Computed values

PBEsol ΔSCF on r2SCAN+rVV10 geometries predicts that a Cl atom (bonded to Si, and to Cu of the surface) of intact adsorbed SiMe3Cl on uncovered (100) face of copper (at a coverage of 0.99/nm²) (remark: not checked against measurements) has a core-level Cl 2p3/2 binding-energy shift (relative to Cl bonded to Si in gaseous SiMe3Cl, after adding the adsorbate-free surface's work function) of -0.84 eV.

HSE06 ΔSCF on r2SCAN+rVV10 geometries gives a Cl atom (in Cl2P; bonded to P, and to Hf of the surface) of reacted PCl3 (split into Cl2P (on Hf and O) and Cl (on Hf)) on hydroxylated (-111) surface of monoclinic HfO2 with 2.3 terminal and 2.3 bridging OH groups per nm² (at a coverage of 0.76/nm²) (remark: not checked against measurements; other products may be lower) an EB(Cl 2p3/2) − EB(Cl 2p3/2, Cl bonded to P in PCl3 gas) of -2.14 eV.

r2SCAN ΔSCF on r2SCAN+rVV10 geometries predicts that a Cl atom (bonded to Mo) of intact adsorbed MoCl5 on non-crystalline Al2O3 carrying 7.2 OH per nm² of surface (at a coverage of 0.90/nm²) (remark: not checked against measurements; one small patch, and a learned potential made the glass; the surface is metastable, as it has a lower form; less sure, as electrons probably drifted into a level that the hole pulls down) has an EB(Cl 2p3/2) − EB(Cl 2p3/2, Cl bonded to H in HCl gas) of -3.04 eV and a final-state relaxation contribution to the Cl 2p3/2 chemical shift from chlorine bonded to hydrogen in the free HCl molecule of -3.19 eV.

PBEsol ΔSCF on r2SCAN+rVV10 geometries gives a Cl atom (in AlCl2; bonded to Al, and to Pt of the surface) of the adsorbed product of the step AlCl3 → AlCl2* + Cl* on uncovered (111) face of platinum (at a coverage of 0.94/nm²) (remark: not checked against measurements; the program warned about the relaxation's electronic state; the product may have lower forms) a Cl 2p3/2 binding energy shift relative to Cl bonded to Al in gas-phase AlCl3 (work function of the adsorbate-free surface added) of -2.45 eV.

HSE06 ΔSCF on r2SCAN+rVV10 geometries gives a Cl atom (bonded to Sn; Cl-Sn 2.34 Å) of intact adsorbed SnCl4 on Si(100)-(2×1) slab with one OH at the same end of every dimer in a row and one H at the opposite end (at a coverage of 0.85/nm²) (remark: not checked against measurements; the surface is metastable, as it has a lower form; at best metastable, as a reacted form is lower; less sure, as electrons probably drifted into a level that the hole pulls down) an EB(Cl 2p3/2) − EB(Cl 2p3/2, Cl bonded to Sn in SnCl4 gas) of -2.85 eV.

HSE06 ΔSCF on r2SCAN+rVV10 geometries gives a Cl atom (in Cl3Hf; bonded to Hf, and to Ga of the surface) of reacted HfCl4 (split into Cl3Hf (on F and Ga) and Cl (on Ga)) on fluorinated β-phase Ga2O3(010) with terminal and bridging F densities of 2.9 and 8.7 per nm² (at a coverage of 0.73/nm²) (remark: not checked against measurements; the surface is metastable, as it has a lower form; other products may be lower) an EB(Cl 2p3/2) − EB(Cl 2p3/2, Cl bonded to Hf in HfCl4 gas) of -0.29 eV.

PBEsol ΔSCF on r2SCAN+rVV10 geometries gives a Cl atom (bonded to Al, and to Zr of the surface; one of 2 alike) of intact adsorbed AlCl3 on bare monoclinic ZrO2(-111) (coverage 0.75 per nm²) (remark: not checked against measurements; at best metastable, as a reacted form is lower) an EB(Cl 2p3/2) − EB(Cl 2p3/2, Cl bonded to Al in AlCl3 gas) of -2.08 eV.

PBEsol ΔSCF on r2SCAN+rVV10 geometries predicts that a Cl atom (in Cl4Ta; bonded to Ta, and to In of the surface) of reacted TaCl5 (split into Cl4Ta (on In and O) and Cl (on Ga)) on non-crystalline InGaZnO4 carrying 6.9 OH per nm² of surface (at a coverage of 0.86/nm²) (remark: not checked against measurements; one small patch, and a learned potential made the glass; the surface is metastable, as it has a lower form; other products may be lower) has a Cl 2p3/2 CLS relative to gas-phase TaCl5 (Cl bonded to Ta, averaged over 5 atoms) of -2.60 eV.

r2SCAN ΔSCF on r2SCAN+rVV10 geometries gives a Cl atom (in Cl3OW; bonded to W, and to 3 Mo of the surface) of reacted WOCl4 (split into Cl3OW (on Mo) and Cl (on Mo)) on bare Mo(110) (coverage 0.89 per nm²) (remark: not checked against measurements; other products may be lower) a Cl 2p3/2 binding energy shift relative to Cl bonded to W in gas-phase WOCl4 (work function of the adsorbate-free surface added) of -1.76 eV, a Cl 2p3/2 BE shift, initial-state part (adsorbate-free surface WF added, reference: Cl bonded to W in gas-phase WOCl4) of 0.84 eV and an electronic relaxation part of the work-function-corrected chlorine 2p3/2 XPS shift vs. Cl attached to W in WOCl4 vapour (Φ of the adsorbate-free surface added) of -2.60 eV.

PBEsol ΔSCF on r2SCAN+rVV10 geometries gives a Cl atom (bonded to Ta; one of 2 alike) of intact adsorbed TaCl5 on 0.25 ML O(hcp)/Ru(0001)-(2×2) (at a coverage of 0.99/nm²) (remark: not checked against measurements) a ΔEB(Cl 2p3/2) + Φ(adsorbate-free surface), relative to the average over 5 Cl bonded to Ta in gaseous TaCl5 of -2.69 eV.

r2SCAN ΔSCF on r2SCAN+rVV10 geometries predicts that a Cl atom (in Cl3MoO; bonded to Mo, and to Rh of the surface; one of 2 alike) of the adsorbed product of the step MoOCl4 → MoOCl3* + Cl* on uncovered (111) face of rhodium (at a coverage of 1.01/nm²) (remark: not checked against measurements; the product may have lower forms) has a Cl 2p3/2 binding energy shift relative to Cl bonded to Mo in gas-phase MoOCl4 (work function of the adsorbate-free surface added) of -2.21 eV, a Cl 2p3/2 BE shift, initial-state part (adsorbate-free surface WF added, reference: Cl bonded to Mo in gas-phase MoOCl4) of 0.07 eV and an electronic relaxation part of the work-function-corrected chlorine 2p3/2 XPS shift vs. Cl attached to Mo in MoOCl4 vapour (Φ of the adsorbate-free surface added) of -2.28 eV.

r2SCAN ΔSCF on r2SCAN+rVV10 geometries predicts that a Cl atom (in C2H6ClSi; bonded to Si, and to Ti of the surface) of reacted SiMe2Cl2 (split into C2H6ClSi (on Ti) and Cl (on Ti)) on clean TiN(100) (at a coverage of 0.86/nm²) (remark: not checked against measurements; other products may be lower) has a core-level Cl 2p3/2 binding-energy shift (relative to Cl bonded to Si in gaseous SiMe2Cl2, after adding the adsorbate-free surface's work function) of -3.53 eV, an initial-state part of the Cl 2p3/2 shift (relative to Cl bonded to Si in gaseous SiMe2Cl2, after adding the adsorbate-free surface's work function) of -1.21 eV and a final-state (screening) part of the Cl 2p3/2 shift (relative to Cl bonded to Si in gaseous SiMe2Cl2, after adding the adsorbate-free surface's work function) of -2.32 eV.

RPBE ΔSCF on r2SCAN+rVV10 geometries predicts that a Cl atom (in C2H6ClSi; bonded to Si, and to Ti of the surface) of reacted SiMe2Cl2 (split into C2H6ClSi (on Si and Ti) and Cl (on Ti)) on bare C54-TiSi2(001) (coverage 0.64 per nm²) (remark: not checked against measurements; the thin slab distorts; the surface is metastable, as it has a lower form; other products may be lower) has a core-level Cl 2p3/2 binding-energy shift (relative to Cl bonded to Si in gaseous SiMe2Cl2, after adding the adsorbate-free surface's work function) of -2.07 eV.

r2SCAN ΔSCF on r2SCAN+rVV10 geometries gives a Cl atom (bonded to Si) of intact adsorbed SiHCl3 on bare anatase-phase TiO2 (101) substrate (at a coverage of 0.86/nm²) (remark: not checked against measurements; at best metastable, as a reacted form is lower) an EB(Cl 2p3/2) − EB(Cl 2p3/2, Cl bonded to Si in SiHCl3 gas) of -0.45 eV, an initial-state contribution to the Cl 2p3/2 core-level shift relative to Cl bonded to Si in gas-phase SiHCl3 of 0.53 eV and a final-state relaxation contribution to the Cl 2p3/2 chemical shift from chlorine bonded to silicon in the free SiHCl3 molecule of -0.98 eV.

PBEsol ΔSCF on r2SCAN+rVV10 geometries predicts that a Cl atom (in Cl4Si2; bonded to Si, and to Ga of the surface; one of 2 alike) of reacted Si2Cl6 (split into Cl4Si2 (on Ga and N) and 2 × Cl (on Ga)) on clean GaN(10-10) (at a coverage of 1.01/nm²) (remark: not checked against measurements; other products may be lower) has an EB(Cl 2p3/2) − EB(Cl 2p3/2, Cl bonded to Si in Si2Cl6 gas) of -1.16 eV.

PBEsol ΔSCF on r2SCAN+rVV10 geometries gives a Cl atom (in AlCl2; bonded to Al, and to Al of the surface) of the adsorbed product of the step AlCl3 → AlCl2* + Cl* on uncovered (111) face of aluminum (at a coverage of 0.91/nm²) (remark: not checked against measurements; the product may have lower forms) a Cl 2p3/2 binding energy shift relative to Cl bonded to Al in gas-phase AlCl3 (work function of the adsorbate-free surface added) of -3.19 eV.

PBEsol ΔSCF on r2SCAN+rVV10 geometries predicts that a Cl atom (in Cl2OV; bonded to V; one of 2 alike) of the adsorbed product of the step N-H* + VOCl3 → N-VOCl2* + HCl on β-Si3N4(0001) with 6.0 NH2 and 6.0 NH per nm² (coverage 0.67 per nm²) (remark: not checked against measurements; the product may have lower forms; less sure, as electrons probably drifted into a level that the hole pulls down) has an EB(Cl 2p3/2) − EB(Cl 2p3/2, Cl bonded to V in VOCl3 gas) of -3.03 eV.

PBEsol ΔSCF on r2SCAN+rVV10 geometries gives a Cl atom (bonded to H and 3 F) of intact adsorbed ClF3 on Si0.5Ge0.5(100), with OH on each dimer's Si and H on its Ge, on alternate sides of the row (coverage 0.82 per nm²) (remark: not checked against measurements; one random arrangement of the alloy; at best metastable, as a reacted form is lower; less sure, as electrons probably drifted into a level that the hole pulls down) a Cl 2p3/2 BE shift from Cl with 3 bonded F neighbors in ClF3 vapor of -6.39 eV.

r2SCAN ΔSCF on r2SCAN+rVV10 geometries gives a Cl atom (bonded to 3 Ir of the surface) of the adsorbed product of the step MoCl4* → MoCl3* + Cl* (earlier: MoCl5 dissociates at its bond to Cl) on bare Ir(111) (coverage 0.98 per nm²) (remark: not checked against measurements; the product may have lower forms) a Cl 2p3/2 binding energy shift relative to Cl bonded to H in gas-phase HCl (work function of the adsorbate-free surface added) of -3.19 eV, a Cl 2p3/2 BE shift, initial-state part (adsorbate-free surface WF added, reference: Cl bonded to H in gas-phase HCl) of 1.63 eV and an electronic relaxation part of the work-function-corrected chlorine 2p3/2 XPS shift vs. Cl attached to H in HCl vapour (Φ of the adsorbate-free surface added) of -4.82 eV.